First-principles data

Q: What does HSE06 on r2SCAN+rVV10 geometries give for the polar Pca2₁ phase of HfO₂ with 3.12 cat.% Sc and 3.12 cat.% Ta (stress-free, one quasi-random Hf30ScTaO64 cell, uniform polarization reversal with oxygen crossing the cation planes, through Pbcm)?
A: The calculated E_gap (at the transition state) is 5.4 eV.

Q: What does r²SCAN give for Al substituting for Si at the coincidence interface of C54 TiSi2(001) with Si-terminated 3C-SiC(111) (substituting on the most compressed Si site, one solute atom per 0.59 nm², matched at 3:7 surface cells, rotated by 10.7°, SiC strained by 1.6% and 1%, with a the shortest axis and c the longest) (remark: not checked against measurements; an idealized interface, with no sites tried inside the SiC)?
A: The solute segregation energy, referenced to a substitutional site in bulk TiSi₂ (negative values favour segregation) is -0.33 eV.

Task: estimate the rev-vdW-DF2 result for surface decomposition of AlCl₃F* to AlCl₂F* + Cl* on the Al termination of Al₃Ti(110) (remark: this method missed its lab check).
Answer: activation barrier relative to the adsorbed reactant 0.00 eV

Task: estimate the r2SCAN-D4//ωB97X-D3(BJ) result for gaseous Sn(SiH3)2 (name: bis(silyl)tin) (remark: not checked against measurements).
Answer: vertical IP 8.15 eV, adiabatic ionisation energy to the rearranged cation 7.30 eV, electron affinity at the fixed neutral geometry 1.87 eV, AEA 2.07 eV and vertical detachment energy (VDE) of the anion 2.15 eV

Task: estimate the ωB97M-V//ωB97X-D3(BJ) result for gaseous ZrO (name: zirconium monoxide) (remark: not checked against measurements; a ground state's spin is unsure; spin-contaminated).
Answer: electron affinity at the fixed neutral geometry 1.08 eV and AEA 1.12 eV

Task: estimate the r²SCAN result for an In atom (bonded to 5 O; to 6 O without the defect; 2.16 Å from the defect) at an O vacancy holding one H (charge -1; as H on metal; the missing O was bonded to 3 In and 1 Zn; nearest metals In at 1.9 Å, In at 2.2 Å, In at 2.2 Å, In at 2.4 Å and Zn at 2.9 Å) in amorphous 4:2:3 indium-gallium-zinc oxide (remark: not checked against measurements; a learned potential made the glass; it may ionize in a larger cell; metals trap two of the electrons, and in HSE06 such forms are almost never as stable as charge +1; without the cell's charged background, about 0.2 eV higher per unit of positive charge; with the core hole its sign may differ).
Answer: In 1s binding energy shift without final-state effects, relative to the In average in the defect-free film 0.33 eV and ΔEB(In 1s, initial state) with respect to the same site in the defect-free cell 0.64 eV

Q: What does GGA-PBEsol give for t-Hf₀.₅Zr₀.₅O₂ (space group P42/nmc) with 6.25% Sc on cation sites, 1.56% compensating V_O and 3.12% uncompensated V_O, each per O site (stress-free, one quasi-random Hf15Zr15Sc2O61 cell) (remark: not checked against measurements; the tetragonal cell is distorted, and is tetragonal only on average)?
A: The orientationally averaged ε∞ is 5.81.

Task: estimate the r2SCAN+rVV10//rev-vdW-DF2 result for CO2 adsorbed on Rh(111) precovered with 11.9 F per nm² (1.01 nm² cell) (remark: the same calculation in rev-vdW-DF2 missed its lab check on clean surfaces; the slab's lower magnetic state isn't used).
Answer: chemisorption or physisorption energy (negative if bound) -0.57 eV

Task: estimate the LAK on r2SCAN geometries result for an In atom (neighbours O at 2.13, 2.14, 2.16, 2.20, 2.31 and 2.43 Å; nearest metal Zn at 3.11 Å; 4.53 Å from the defect) at an O vacancy (charge +1; the missing O was bonded to 3 In and 1 Zn; nearest metals In at 2.1 Å, In at 2.5 Å, Zn at 2.6 Å, In at 2.9 Å and Zn at 3.4 Å) in amorphous In-Zn oxide (In:Zn = 1:1) (remark: a learned potential made the glass; it may ionize in a larger cell; this form is never the stable one in HSE06).
Answer: local s spin magnetization inside the PAW sphere 0.003 electrons, α minus β p-electron population in the atom's PAW sphere 0.002 electrons and atomic d spin population ρd within the PAW radius 0.001 electrons

Q: What does r2SCAN-D4/SMD//B3LYP-D4 give for Si-N bond breaking by OH⁻(aq) in SiCN modeled as a Si(NH₂)₃-N(CH₃)₂ cluster (3 further explicit waters, etchant at 1 mol/L, associative path) (remark: this method missed its lab check; the change with temperature is unreliable; ωB97M-V's Si-N barriers are far below those from measured etch rates)?
A: The log10 of the per-bond transition state theory rate in s⁻¹ at 80 °C in 1 M etchant is 2.5.

Q: What does RPBE//rev-vdW-DF2 give for the reaction Al(C2H5)2(dmap)* → Al(C2H5)2* + dmap* on Al-terminated θ-CuAl2(001) (dmap: 1-dimethylamino-2-propoxide) (remark: this method puts whole depositions too far uphill)?
A: The reaction energy with each species adsorbed separately is 0.16 eV.

Task: estimate the HSE06 (partly with r2SCAN force constants) + T-matrix and Boltzmann transport result for a selenium substitutional on carbon in 3C-SiC (charge +1, 1 unpaired electron, no free-carrier scattering) (remark: the same calculation in r2SCAN missed its lab check on dopants that give free carriers; the defect's scattering is probably a little low; leaves out scattering by the defect's spin or reorientation; may not be converged in the phonon mesh).
Answer: kL (300 K, defect conc. 1e17 cm⁻³) 537 W/m-K, lattice thermal conductivity at 300 K for a defect concentration of 1 × 10¹⁸ cm⁻³ 511 W/m-K, κph (T = 300 K, n_def = 1 × 10¹⁹ cm⁻³) 406 W/m-K and kph (300 K, defect conc. 1e20 cm⁻³) 221 W/m-K

Q: What does DD-r2SCAN give for a vanadium interstitial defect in diamond cubic Si in Fd-3m (in its lowest form at each charge) (remark: the spin is unsure)?
A: The defect relaxation volume for q = 0 is 4.4 Å^3, the formation energy sensitivity to equibiaxial tensile strain in the (001) plane for the defect with charge 0, ∂E_form/∂ε is -34 meV/% and the dE_f/dε (uniaxial stress ∥ [110], tensile ε > 0, q = 0) is -16 meV/%.

Q: What does r2SCAN + harmonic transition-state theory give for a Ga DB (As_2O back-bonded) near Al₂O₃/In₀.₅Ga₀.₅As(001) with cation termination (0.5 Å into the In0.5Ga0.5As from interface 2, the lower cation-terminated (001) face of In0.5Ga0.5As against Al2O3, total charge +1, reaction: Ga-H + H in a bond of the channel → bare Ga + H2) (remark: one path at one site in one model; the bonds that change differ from those named; only H's modes are counted; no tunnelling; not checked against measurements)?
A: The forward H/D kinetic isotope effect at 125 °C is 1.7, the forward H/D kinetic isotope effect at 400 °C is 1.6, the kinetic isotope effect on the reverse rate constant, kH/kD, at 125 °C is 2.2 and the kinetic isotope effect on the reverse rate constant, kH/kD, at 400 °C is 2.0.

Task: estimate the PBE0-D3(BJ)//ωB97X-D3(BJ) result for gaseous Si(iPr)4 (name: tetraisopropylsilane) (remark: not checked against measurements).
Answer: vertical IP 8.70 eV and adiabatic IP 7.96 eV

Q: What does transition-state theory on rev-vdW-DF2//r2SCAN+rVV10 give for the reaction C6H9* + H2 → hexyne + H* at a full inhibitor layer of 3-hexyne (bound by hexyne → C6H9* + ½ H2; 3.3 per nm²) on bare Mo(110) (1.54 nm² cell, gas at 10 Pa) (remark: r2SCAN+rVV10 missed its lab check on layers' densities and losses; the reference surface relaxed to a lower form)?
A: The EA (Arrhenius) for volatile product desorption at 250 °C is 2.65 eV and the log10(k_des/s⁻¹) of the gaseous product at 250 °C is -5.1.

Q: What does r2SCAN+rVV10 give for the band of the skeletal bend at N bonded to two C and Hf (mixed with the skeletal bend at Hf bonded to Ge and three N; torsion of CH3 bonded to N; one mode per cell) at the reacting site after the step Ge-H* + Hf(NMe2)4 → Ge-Hf(NMe2)3* + HNMe2 on Ge(100)-(2×1), with one H on each dimer atom (1.3 nm² cell) (remark: the product may have lower forms)?
A: The ν̃_harm is 300 cm^-1.

Task: estimate the HSE06 ΔSCF on r2SCAN geometries result for a metal with a share of the trapped electrons at interstitial H (charge -1; with two electrons trapped on metals) in underdense amorphous InGaZnO₄ of density 4.75 g/cm³ (remark: not checked against measurements; a learned potential made the glass; some sites may ionize in a larger cell; some sites include a lasting rearrangement of the glass; most sites are probably less stable than at charge +1).
Answer: 1-standard-deviation spread of the In 3d XPS chemical shift over the 32 sites at which that atom is indium 0.38 eV

Task: estimate the B3LYP-D4/C-PCM result for the first transition state in the aqueous cleavage of the Zr-N bond of ZrF3-NHZr(OH)3 (a cluster model of the oxidised surface of a nitride of Zr) by HF2⁻ (3 further explicit waters, etchant at 1 mol/L, a path on which the metal first binds the new group; at this point: Zr-F forms).
Answer: Zr–N_LG distance (LG: leaving group) 2.265 Å, magnitude of the imaginary vibrational frequency 85 cm^-1, internuclear distance of the nascent Zr–F bond 3.341 Å and angle between the incoming and leaving groups at the reaction center 81 °

Task: estimate the r²SCAN result for tetragonal (P42/nmc) HfO2 with Nb on 3.12% of the cation sites and N on 1.56% of the anion sites (stress-free, one quasi-random Hf31NbO63N cell) (remark: not checked against measurements; the tetragonal cell has distorted in this method).
Answer: smallest of the three pseudocubic lattice parameters 5.066 Å, middle pseudocubic lattice parameter 5.087 Å and longest pseudocubic axis 5.215 Å

Task: estimate the r²SCAN result for the carbon–titanium complex (C_O–Ti_Zr) in monoclinic ZrO₂ (charge +2, at a 3-fold site of O, C1 symmetry, local vibrational mode: the only one) (remark: its lab check passed, but had no case like this).
Answer: harmonic isotopic shift Δν relative to ¹²C on ¹³C labeling of the defect's C atom -23.0 cm^-1

Task: estimate the RPBE//rev-vdW-DF2 result for the reaction Ta(CH3)Cl* → Ta(CH3)* + Cl* on Si-terminated TaSi2(10-12) (remark: this method puts whole depositions too far uphill).
Answer: reaction energy with each species adsorbed separately 0.28 eV

Q: What does HSE06 ΔSCF on r2SCAN+rVV10 geometries give for a Ti atom (bonded to 4 F, and to 3 O of the surface) of intact adsorbed TiF4 on non-crystalline Al₂O₃ carrying 7.2 OH per nm² of surface (coverage 0.90 per nm²) (remark: its lab check passed, but had no case like this; one small patch, and a learned potential made the glass; the surface is metastable, as it has a lower form; partly dissociated, with a bond stretched by over 18%; its calibration, in a metal, may not carry over; a bond of the surface opens; less sure, as electrons probably drifted into a level that the hole pulls down; less sure for a transition metal in a compound)?
A: The Ti 2p3/2 XPS binding energy referred to the vacuum level of the surface before adsorption and calibrated to a single measured peak is 464.44 eV.

Task: estimate the r²SCAN result for SnO₂ (space group P42/mnm) with 2.08% of the Sn atoms replaced by Ta (5.7×10²⁰ cm⁻³) (periodic array of neutral dopants, at the undoped r2SCAN lattice, no spin-orbit coupling) (remark: not checked against measurements).
Answer: mean energy of the lowest Ta d level in the conduction band (above the valence band edge) 3.27 eV, bottom of the lowest Ta d level in the conduction band (above the valence band edge) 3.18 eV, top of the lowest Ta d level in the conduction band (above the valence band edge) 3.43 eV, filling of the lowest Ta d level in the conduction band 0.0 % and share on Ta of the lowest Ta d level in the conduction band 52 %